Calculated properties

[DD-RSH-CAM] triclinic ordered GeSe₀.₂₅S₀.₇₅ (P-1, no. 2), point defect C_Se, ordered alloy (remark: this charge state isn't settled): minimum C–Ge interatomic distance in charge state 0 = 1.95 Å, Δr(C) from the lattice site, q = 0 = 0.40 Å, minimum C–Ge interatomic distance in charge state -2 = 2.03 Å, Δr(C) from the lattice site, q = -2 = 0.27 Å